Crystal & System & Method & Remark & Result \\
\hline
clean W(110) & N atom (bonded to 2 C and Sn; one of 2 alike) of intact adsorbed Sn(NMe2)4, coverage 0.88 per nm² & r²SCAN+rVV10 & at best metastable, as a reacted form is lower & shortest bond length N-C 1.44 Å; longest bond length N-C 1.45 Å; bond length N-Sn 2.07 Å; height above the adsorbate-free surface's top heavy atom 4.0 Å \\
reaction Ni(CH3N(CH3)CH2C(CH3)O)(dmap)* → Ni(dmap)* + CH3N(CH3)CH2C(CH3)O* on Ni/Si-terminated NiSi(010) (axes b < a < c) & dmap: 1-dimethylamino-2-propoxide & harmonic transition-state theory on RPBE//rev-vdW-DF2 & the saddle has no imaginary mode on a rigid slab; the surface itself rearranges; may include a sideways shift of the top layer, which this method favours; an earlier saddle may be higher & log10 of the forward rate constant in s⁻¹ (200 °C) 13.0; log10 of the forward rate constant in s⁻¹ (300 °C) 13.1; log10 of the forward rate constant in s⁻¹ (400 °C) 13.1 \\